Computed values

- bare ruthenium(0001), reaction [C2H3O2]* + MoO2Cl2 → Cl* + [C2H3O2]MoO2Cl* at a full inhibitor layer of acetic acid (bound by AcOH → C2H3O2* + ½ H2; 7.6 per nm²), less one molecule per cell,, 1.57 nm² supercell: r²SCAN+rVV10 (remark: not checked against measurements) reaction energy before product desorption, relative to the separated reactants -0.98 eV
- ferroelectric LN [R3c, rhombohedral], H-on-O substitution (H_O), atoms exchanged with reservoirs of the pure elements: rev-vdW-DF2 with HSE06 band edges (remark: not checked against measurements) formation energy with the Fermi level at midgap 2.21 eV, equilibrium charge state for a mid-gap Fermi level 3 e
- 3C-SiC (F-43m) with Ge on 3.7% of the C sites (1.8×10²¹ cm⁻³), periodic array of neutral dopants, at the undoped r2SCAN lattice, no spin-orbit coupling: TASK on r²SCAN geometries (remark: not checked against measurements) ΔE_C on doping (host-core aligned) -0.031 eV, fraction of spectral weight preserved at the conduction band edge 97 %, Ge contribution to the conduction band minimum 3.3 %
- bare tungsten(110), Mo(CO)6 adsorbed on a full inhibitor layer of butanal (bound by butanal → C4H7O* + ½ H2; 4.0 per nm²), 1.48 nm² supercell: rev-vdW-DF2//r²SCAN+rVV10 (remark: not checked against measurements) non-dissociative adsorption energy (negative if bound) -0.27 eV
- bare molybdenum(110), reaction C2H3O* + H2O → C2H4O + OH* at a full inhibitor layer of acetic acid (bound by AcOH → C2H3O* + O* + ½ H2; 3.9 per nm²), 1.54 nm² supercell: optB88-vdW//r²SCAN+rVV10 (remark: r2SCAN+rVV10 missed its lab check on layers' densities and losses) E_TS − E_IS, with the adsorbed state as initial state (IS) 0.87 eV, transition-state energy relative to the separated reactants 0.38 eV, reaction energy before product desorption, relative to the separated reactants -0.51 eV, ΔE_rxn (separated reactants → separated products) 0.58 eV, reaction energy between isolated reactants and isolated products, surface annealed 0.02 eV, by-product desorption energy 1.08 eV
- gas-phase DI channel e⁻ + TiCl2Br2 → 2e⁻ + TiClBr2⁺ + Cl: B2GP-PLYP-D3(BJ)//ωB97X-D3(BJ) (remark: not checked against measurements) thermochemical threshold at 0 K 12.54 eV
- Si(100)-(2×1), with one H on each dimer atom, Al atom (in C4H10AlO; bonded to O and C, and to Si of the surface) of the adsorbed product of the step Si-H* + AlMe2(OiPr) → Si-AlMe(OiPr)* + CH4, coverage 0.85 per nm²: r²SCAN+rVV10 (remark: the product may have lower forms) d(Al–O) 1.69 angstrom, d(Al–C) 1.94 angstrom, d(Al–Si_surf) 2.45 angstrom, perpendicular height above the outermost heavy atom of the adsorbate-free substrate 2.3 angstrom
- O vacancy near the interface of SiO2 on both polar faces of 4H-SiC, 3.1 Å into the amorphous SiO2 from interface 1, the Si face, (0001), of 4H-SiC against SiO2, total charge 0, reaction: Si-Si + H2O → Si-OH + H-Si: r²SCAN + harmonic transition-state theory (remark: one path at one site in one model; a route with other bond changes is lower; more than one step, with one saddle converged; only H's modes are counted; no tunnelling; not checked against measurements) hydrogen-to-deuterium isotope effect on the forward reaction rate at 125 °C 4.3, hydrogen-to-deuterium isotope effect on the forward reaction rate at 400 °C 2.6, k_H/k_D for the reverse reaction at 125 °C 2.3, k_H/k_D for the reverse reaction at 400 °C 1.8
- amorphous In-Ga-Zn oxide (In:Ga:Zn = 3:1:2), Ga atom (bonded to 4 O; 2.89 Å from the defect) at interstitial H (charge -1; as H on metal; nearest metals Zn at 1.7 Å, In at 2.0 Å, Ga at 2.9 Å, Zn at 2.9 Å and Zn at 3.2 Å): DFT (r2SCAN) (remark: such values missed their lab check; a learned potential made the glass; usually not the lowest form at this charge; the sign means little, as η is near 1) gallium-71 quadrupolar coupling C_Q -9.1 MHz, η (EFG) 0.96
- CF3C(O)CC(CF3)O* dissociation to CF2C(O)CC(CF3)O* + F* at the (211) surface of rhodium: harmonic transition-state theory on RPBE//rev-vdW-DF2 log10 of the forward rate constant in s⁻¹ at 200 °C 4.5, log10 of the forward rate constant in s⁻¹ at 300 °C 6.1, log10 of the forward rate constant in s⁻¹ at 400 °C 7.2, common logarithm of the rate constant of the back reaction in s⁻¹ per site, at 300 °C and unit coverages -4.2
- gaseous W(CO)2(PH3)⁻, doublet, anion of: dicarbonyl(phosphine)tungsten: ωB97X-D3(BJ) Hirshfeld charge of the tungsten atom -0.25 e, Hirshfeld charge q(CO) of each carbonyl ligand -0.36 e, Hirshfeld fragment charge q(phosphine) -0.03 e, Hirshfeld spin population on the W atom 0.94, Hirshfeld spin density on each carbonyl ligand 0.01, Hirshfeld spin population of the coordinated phosphine 0.04
- surface step cyclo[C(CH2CH3)(SiH2)CHCHCHCH]* → cyclo[C(CH2CH3)(SiH)CHCHCHCH]* + H* on the Ru/Si-terminated CsCl-type RuSi(110) surface: RPBE//rev-vdW-DF2 (remark: not checked against measurements) surface reaction energy ΔE, each adsorbate in its own cell 0.20 eV
- H-passivated GaN(0001), except at the reaction site, reaction In(CH3)3(g) + NH2* → NH(In(CH3)2)* + CH4(g) (exchange with a surface group; the two bonds swap partners) at a surface Ga atom, H on 3 of every 4 surface atoms, including a neighbouring Ga, 1.05 nm² slab cell: transition-state theory on ωB97M-V//r²SCAN+rVV10 (remark: not checked against measurements; a higher saddle may lie on the way; the saddle covers only a later part of the step; the surface rearranged as it relaxed) log rate (base 10, s⁻¹ per free site) with the gas at 1 Torr as the initial state, at 700 °C 4.1, log rate (base 10, s⁻¹ per free site) with the gas at 1 Torr as the initial state, at 900 °C 3.4, log rate (base 10, s⁻¹ per free site) with the gas at 1 Torr as the initial state, at 1100 °C 2.9, log10 k (s⁻¹) for barrier crossing starting from an intermediate, 700 °C 3.5, log10 k (s⁻¹) for barrier crossing starting from an intermediate, 900 °C 5.2, log10 k (s⁻¹) for barrier crossing starting from an intermediate, 1100 °C 6.3
- amorphous InGaZnO4 quenched at 3 K/ps, O atom (bonded to 3 Ga; 3.97 Å from the defect) at interstitial H (charge -1; as a hydroxyl; nearest metals Ga at 2.4 Å, In at 2.4 Å, Zn at 2.4 Å, In at 2.7 Å and Ga at 3.4 Å): DFT (r2SCAN) (remark: not checked against measurements; a learned potential made the glass; metals trap two of the electrons, and in HSE06 such forms are almost never as stable as charge +1; includes a lasting rearrangement of the glass; without the cell's charged background, about 0.2 eV higher per unit of positive charge; with the core hole its sign may differ) initial-state O 1s core-level binding energy shift relative to the O average in the defect-free film -0.11 eV, initial-state contribution to the O 1s binding energy shift, referenced to the same atom with no defect present -0.31 eV
- H adatom on Ir(111) precovered with 6.8 I atoms per nm², surface cell area 1.03 nm²: optB88-vdW//rev-vdW-DF2 (remark: the same calculation in rev-vdW-DF2 missed its lab check on clean surfaces) energy of formation from H2(g) 0.04 eV, change in adsorbate binding energy from the clean surface (positive = weakened, negative = strengthened) 0.51 eV
- asymmetric 33.6° grain boundary (-2 -13 5)/(-3 -3 2) (Σ33) in bcc Nb: LAK + Landauer transport (remark: the same calculation in r2SCAN missed its lab check; a form of nearly equal energy has another resistance) areal resistance 0.589 fΩ m², mean electron reflection probability for incidence from the (-2 -13 5) grain 52.7 %, mean electron reflection probability for incidence from the (-3 -3 2) grain 51.9 %, area-normalised Landauer conductance, G/A 0.8880 ×10¹⁵ S/m²
- Na_Pb at the 90° head-to-tail (101) DW in tetragonal PbTiO3, charge state -1, defect at fractional coordinates (0, 0, 0) of the nonpolar parent cell, one defect per 89 Å² of domain wall: r²SCAN on r²SCAN+rVV10 geometries (remark: not checked against measurements; the periodic cell distorts the wall's potential step; uncorrected for its images' field, which can attract the wall) defect–domain-wall binding energy (positive = attractive) 0.040 eV, absolute energy difference between the two domains 0.000 eV
- wurtzite Zn0.67Mg0.33O containing 4.17 at.% calcium relative to total cations, stress-free, Zn30Mg16Ca2O48 SQS supercell, one configuration, monodomain: hybrid DFT (HSE06) (remark: not checked against measurements) elastic stiffness C11 202 GPa, elastic stiffness C12 112 GPa, elastic stiffness C13 99 GPa, elastic stiffness C33 181 GPa, elastic stiffness C44 46 GPa
- gas-phase reaction CF3 → CF2 + F: a collision-limit estimate on ωB97M(2)//PBE0-D3(BJ) (remark: not checked against measurements) upper-limit estimate of log10(k_∞ / s⁻¹) at T = 200 °C -21.2, upper-limit estimate of log10(k_∞ / s⁻¹) at T = 300 °C -14.5, upper-limit estimate of log10(k_∞ / s⁻¹) at T = 400 °C -9.9
- tetragonal ditantalum silicide [I4/mcm, tetragonal], Ta on the Si site (Ta_Si): DFT (r2SCAN) ΔV_rel, 192-site supercell 10.3 Å3, distance from the point-defect atom to the closest silicon atom 2.56 angstrom, Q_Bader(Ta), defect atom -0.57 e
- Ge-doped rutile TiO2 (1 Ge replacing Ti in 8 formula units), (110)-oriented single-domain C2/m film, biaxial misfit strain u_m = -2%, parent rutile axes ordered a ≤ b, 0 K, fixed-strain boundary conditions: r²SCAN+rVV10 with PBEsol's Born charges and ε∞ (remark: this method missed its lab check; for one orientation of the dopants; undoped rutile TiO2 comes out much too soft) smallest principal component of the static permittivity tensor 43.9, intermediate principal static dielectric constant 60.2, largest principal component of the total (electronic + ionic) static dielectric tensor 74.2
- (001) SnF4, reaction Sn* + F* + SiI4(g) → SnI* + SiFI3(g) at a top Sn atom (originally bonded to 6 F), 1.65 nm² surface cell: ωB97M-V//r²SCAN+rVV10 (remark: not checked against measurements) ligand uptake energy (negative = exothermic) -1.29 eV
- complex of Nb(CH3O)4(SiH3) with CH3OH resulting from gas-phase silyl group transfer between Nb(CH3O)5 and SiH4, S = 0: PW6B95-D3(BJ)//ωB97X-D3(BJ) (remark: not checked against measurements) ΔH_298 with respect to the isolated reactants 66.8 kJ mol⁻¹
- an adlayer of CN on Si-terminated CoSi2(111), 1.12 nm² cell: r²SCAN+rVV10//rev-vdW-DF2 (remark: not checked against measurements; the surface itself rearranges; at best metastable in rev-vdW-DF2; lies above a mixture of thinner and denser layers in rev-vdW-DF2) coverage-dependent average formation energy per adsorbate, θ = 12.6 nm⁻², relative to CH4, NH3 and H2 in the gas phase 3.42 eV
- SiH2I(ads) on Si-terminated MoSi2(112), tetragonal phase: rev-vdW-DF2 adsorbate net charge from Bader charge analysis -0.09 e, adsorption-induced work function shift Δφ for a surface area of 1.24 nm² per adsorbate 0.13 eV, harmonic ν_max of the adsorbate 2142 1/cm
- amorphous silicon nitride with 20 at.% incorporated H (SiN:H, simulated as Si44N62H26), one Xe atom, most stable site in a single supercell, center 2.17 Å from the nearest unperturbed host atom, shortest guest–host distance d(Xe–H) = 2.53 Å: r²SCAN on r²SCAN+rVV10 geometries (remark: not checked against measurements; the glass is a bond-switching model) solution energy (relative to the free gas, negative if bound) 1.42 eV
- Ni adatom on free-standing monolayer 2H-WS2: rev-vdW-DF2 thermodynamically stable charge state with the Fermi level at mid-gap 0.00 e
- gaseous CoS2⁻, quintet, anion of: cobalt disulfide: r²SCAN-D4//ωB97X-D3(BJ) (remark: the triplet is spin-contaminated, so the true gap may differ much; a ground state's spin is unsure) quintet-to-triplet electronic energy change 0.30 eV
- hydroxylated tetragonal SrTiO3(001), SrO-ended, with 3.3 OH that bridge two Sr and 3.3 lattice OH per nm², band of the O-H stretch of OH bonded to two Sr (4 modes per cell), cell area 1.2 nm²: rev-vdW-DF2 (remark: the real surface's full reconstruction is left out) bond length averaged over the stretching bonds 0.969 angstrom
- Co(CH3N(CH2)CH2CH2N(CH3)CH3) adsorbed at the Co/Si-terminated (100) face of CoSi: optB88-vdW//rev-vdW-DF2 (remark: the same calculation in rev-vdW-DF2 missed its lab check) E_form using solid Co and CH4, NH3 and H2 gases as references 4.43 eV
- gas-phase silylation CoCp2 + SiH4 → Co(SiH3)Cp + CpH: ωB97M-V//ωB97X-D3(BJ) (remark: not checked against measurements) ΔH of reaction at 298 K 137.2 kJ mol⁻¹, reaction Gibbs energy Δ_rG at 100 °C and 1 bar 112.2 kJ mol⁻¹, reaction Gibbs energy Δ_rG at 200 °C and 1 bar 105.6 kJ mol⁻¹, reaction Gibbs energy Δ_rG at 300 °C and 1 bar 99.2 kJ mol⁻¹, reaction Gibbs energy Δ_rG at 400 °C and 1 bar 92.8 kJ mol⁻¹
- a free-standing (0001) film of 8 cation layers cut from α (corundum, R-3c) Al2O3, indexed on a 4.8 × 4.8 × 13.0 Å cell, at -2% biaxial strain, bare: r²SCAN on r²SCAN+rVV10 geometries (remark: not checked against measurements) surface formation energy (mean of both faces, relative to the equally strained crystal) 2.19 J/m², energy relative to the bulk α (corundum, R-3c) phase without strain 357.9 meV per cation, energy of the equally strained crystal that it was cut from relative to the bulk α (corundum, R-3c) phase without strain 38.0 meV per cation, absolute electrostatic potential energy difference between the vacuum regions on either side of the slab 0.00 eV